Calculated properties

Formula & Symmetry & System & Functional & Result \\
\hline
monoclinic BaPt$_{4}$Pd$_{8}$ & C2/m & neutral Pt self-interstitial (Pt$_\text{i}$), 26-atom cell & r²SCAN+D3(BJ)-ATM & D(E) averaged from about 0.4 eV below to about 0.4 eV above E$_{F}$ 1.051 states/eV per atom \\
orthorhombic ordered In$_{0.75}$Al$_{0.25}$P$_{0.25}$Sb$_{0.75}$ & Pmm2 & neutral Sb on the In site (Sb$_\text{In}$) (site 3 of 3), 32-atom cell & r2SCAN & average displacement of first-nearest-neighbor atoms away from the defect site 0.128 Å; maximum displacement of a host atom from its unrelaxed position 0.136 Å \\
cubic La$_{3}$Sb & Pm$\bar{3}$m & (311) slab, 8.9 Å film & HSE06 & electron work function 2.77 eV \\
hexagonal Zr$_{3}$O & P6$_{3}$22 & - & r2SCAN & D(E) averaged from about 0.4 eV below to about 0.4 eV above E$_{F}$ 0.630 states/eV per atom \\